{"formula": "O vacancy with 2 added H atoms near the amorphous La2O3/amorphous SiO2 interface", "case": "a-SiO2 side of interface 1, d = 6.0 Å", "xc": "DFT-HSE06", "remark": "one site in one model; the passivant doesn't stay bonded at the defect", "net magnetic moment (spin only) in charge state +2 [μB]": 0.00}